DFT results

the aqueous cleavage of the Si-P bond of SiH2(OH)-PH2 (a cluster model of phosphorus-doped silicon) by water (helped by NH3), 3 further explicit waters, etchant at 1 mol/L, associative path by LC-ωPBE-D3(BJ)/SMD//B3LYP-D4 (remark: this method missed its lab check; the change with temperature is unreliable) → log10(k_Eyring/s⁻¹) per bond at 80 °C with 1 mol/L etchant 4.0
H3PO4-mediated Si–O bond scission in the SiO2 model cluster Si(OH)2F-OSi(OH)3 in water, 2 extra explicit H2O, [etchant] = 1 M, associative pathway by ωB97M-V/C-PCM//B3LYP-D4 (remark: this method missed its lab check; the change with temperature is unreliable) → log10(k_Eyring/s⁻¹) per bond at 80 °C with 1 mol/L etchant 4.1, log10(k_Eyring/s⁻¹) per bond at 160 °C with 1 mol/L etchant 3.7
neutral hydrolysis of the Ge–N bond of GeF3-NH2 (a model cluster for the oxidized germanium nitride surface) in water, 3 additional explicit water molecules, pure water, associative mechanism by ωB97M-V/C-PCM//B3LYP-D4 (remark: this method missed its lab check; the change with temperature is unreliable) → log10 of the reaction rate per bond in 1/s from the Eyring equation for pure water at 80 °C 0.3, log10 of the reaction rate per bond in 1/s from the Eyring equation for pure water at 160 °C 2.6
aqueous cleavage of the Si-O bond of SiF-O at a corner of the prism Si6O9, on the edge between its two triangles, whose other corners bear H (a cluster model of SiO2) by water (helped by H3PO4), 3 extra explicit H2O, [etchant] = 1 M, associative pathway by PBE0-D3(BJ)/SMD//B3LYP-D4 (remark: this method missed its lab check; the change with temperature is unreliable) → log10(k_Eyring/s⁻¹) per bond at 80 °C with 1 mol/L etchant 1.7, log10(k_Eyring/s⁻¹) per bond at 160 °C with 1 mol/L etchant 1.8
the aqueous cleavage of the Zr-O bond of Zr(OH)3-OZr(OH)3 (a cluster model of ZrO2) by H3PO4, 6 further explicit waters, etchant at 1 mol/L, a path on which the metal first binds the new group by r2SCAN-D4/SMD//B3LYP-D4 (remark: this method missed its lab check; the change with temperature is unreliable; the metal has fewer neighbors than in many solids, so may react far more easily than its film; the metal may hold too few waters; ωB97M-V's barriers on metals are below measured ones; forms with a further bridge, which can be much lower, were left out) → log10(k_Eyring/s⁻¹) per bond at 80 °C with 1 mol/L etchant 4.3, log10(k_Eyring/s⁻¹) per bond at 160 °C with 1 mol/L etchant 6.1
aqueous cleavage of the Zn-O bond of Zn(OH)(H2O)2-OZn(OH)(H2O)2 (a cluster model of an oxide of In, Ga, Zn or Sn, such as IGZO or ITO) by water (helped by NH3), hydrolysis in 1 M etchant with 3 extra explicit solvent waters by LC-ωPBE-D3(BJ)/SMD//B3LYP-D4 (remark: this method missed its lab check; the change with temperature is unreliable; the metal has fewer neighbors than in many solids, so may react far more easily than its film; the metal may hold too few waters; ωB97M-V's barriers on metals are below measured ones; forms with a further bridge, which can be much lower, were left out) → log10(k_Eyring/s⁻¹) per bond at 80 °C with 1 mol/L etchant 3.2
the aqueous cleavage of the Si-N bond of Si(NH2)2(OH)-NHSiH3 (a cluster model of silicon nitride) by water, 1 further explicit water, in pure water, associative path by ωB97M-V/C-PCM//B3LYP-D4 (remark: this method missed its lab check; the change with temperature is unreliable; ωB97M-V's Si-N barriers are far below those from measured etch rates) → log10 of the reaction rate per bond in 1/s from the Eyring equation for pure water at 80 °C -0.4, log10 of the reaction rate per bond in 1/s from the Eyring equation for pure water at 160 °C 0.5
cleavage of the Ge–Si bond by aqueous HF2⁻ in the Ge(SiH3)(OH)F-SiH3 cluster model of SiGe, 3 extra explicit H2O, [etchant] = 1 M, associative pathway by ωB97M-V/C-PCM//B3LYP-D4 (remark: this method missed its lab check; the change with temperature is unreliable; ωB97M-V's barriers for Ge and SiGe are far above those from measured etch rates) → log10(k_Eyring/s⁻¹) per bond at 80 °C with 1 mol/L etchant -9.9
hydrolytic cleavage of the silicon–oxygen bond of the SiO2 model compound Si(OSiH3)2(OH)-OH facilitated by aqueous H3PO4, 3 extra explicit H2O, [etchant] = 1 M, associative pathway by ωB97M-V/C-PCM//B3LYP-D4 (remark: this method missed its lab check; the change with temperature is unreliable) → log10(k_Eyring/s⁻¹) per bond at 80 °C with 1 mol/L etchant -0.9, log10(k_Eyring/s⁻¹) per bond at 160 °C with 1 mol/L etchant -0.3
Si–Cl bond-breaking reaction in water between HF and the Si(SiH3)3–Cl cluster model of halogen-etched Si, A-type (associative) path, +1 explicit H2O, 1 M etchant by LC-ωPBE-D3(BJ)/SMD//B3LYP-D4 (remark: this method missed its lab check; the change with temperature is unreliable) → log10(k_Eyring/s⁻¹) per bond at 80 °C with 1 mol/L etchant 4.0
Si–N bond cleavage in SiF3-NHSi(NH2)3 (silicon nitride cluster model) via acid hydrolysis with aqueous H3O⁺, 3 extra explicit H2O, [etchant] = 1 M, associative pathway by PBE0-D3(BJ)/SMD//B3LYP-D4 (remark: this method missed its lab check; the change with temperature is unreliable; ωB97M-V's Si-N barriers are far below those from measured etch rates) → log10(k_Eyring/s⁻¹) per bond at 80 °C with 1 mol/L etchant 9.0, log10(k_Eyring/s⁻¹) per bond at 160 °C with 1 mol/L etchant 9.6
the aqueous oxidation of the Si-C bond of Si(OH)2F-CH2SiH3 (a cluster model of SiC or SiCO) by HO2⁻, 3 further explicit waters, etchant at 1 mol/L, multistep oxidation by LC-ωPBE-D3(BJ)/SMD//B3LYP-D4 (remark: this method missed its lab check; the change with temperature is unreliable) → log10(k_Eyring/s⁻¹) per bond at 80 °C with 1 mol/L etchant -10.8